We ran LDA+U on the (100) surface plane of tetragonal zirconium titanate (space group P-421m, no. 113) (thickness t = 9.4 Å) and found that its surface energy is 1.38 J/m².

When substitutional As on the Te site (As_Te) (next to 3 Hf) in a sheet of Hf3SnSe6Te2 (site fraction 1/6) is calculated with r2SCAN, the lattice constant a is 3.810 Å, the lattice constant b is 13.40 Å, the height between the outermost atoms is 3.535 Å, the mean distance from the doped site to its 3 nearest neighbours is 2.620 Å and the change in area per atom is -0.966 %.

When tetragonal YCo2Si2 (space group I4/mmm, no. 139) is calculated with PBEsol+DMFT, the largest lasting moment of a d shell in the paramagnet is 0.138 μB, the largest instantaneous moment of a d shell is 1.375 μB and the mass enhancement of the quasiparticles is 1.249.

We ran PET-MAD-S 1.6 (machine-learned potential) on Mo5WAl8 (space group Amm2) (remark: doubtful: the cell and its end members may not have kept one structure) and found that its energy of mixing from W3Al4 and Mo3Al4 in the I4/mmm structure is -8.912 meV/atom.

We ran r2SCAN on TiSn3S8 (space group R-3m) and found that its lattice constant a is 7.374 Å and its lattice constant c is 17.48 Å.

When tetragonal La2Pd2Te (space group P4/mbm, no. 127) is calculated with MACE-MPA-0 (machine-learned potential), the bulk modulus is 57 GPa.

When the (010) surface plane of monoclinic SrLaCuSe3 (space group P21/m, no. 11) (thickness t = 6.2 Å) is calculated with HISS+SOC, the calculated band gap is 2.24 eV.

We ran v2-sregTM on the (11-20) surface plane of trigonal GaAl3N3As (space group P3m1, no. 156) (thickness t = 6.5 Å) and found that its electron affinity is 3.77 eV.

We ran LDA on bismuth incorporated on the aluminum sublattice in NiAs-type AlAs (1 of 18 replaced) (remark: doubtful: it includes the strain energy of another functional's geometry) and found that its substitution energy is 1.73 eV.

When KCr4O8 (space group I4/m) is calculated with r2SCAN, the density of states within about 0.4 eV of the Fermi level is 0.288 states/eV per atom, the spin polarisation near the Fermi level is 100 % and the largest spin moment on one atom is 2.071 μB.

When monoclinic BaI2O6 (space group C2/c, no. 15) is calculated with SevenNet-l3i5 (machine-learned potential) (remark: doubtful: it relaxed to a cell whose proportions differ from the given one's by over 8%), the volume is 20.1 Å³ per atom.

When a neutral Ti vacancy in MgZr3Ti2 (space group P4/mmm) (24-atom cell, from the pure elements) is calculated with r²SCAN+SOC (remark: doubtful: it includes the strain energy of another functional's geometry), the formation energy is 2.12 eV.